compound  symmetry  method  remark  formation energy from the elements [eV per atom]
MoHfN$_2$  P$\bar{6}$m2  r2SCAN  doubtful  -1.10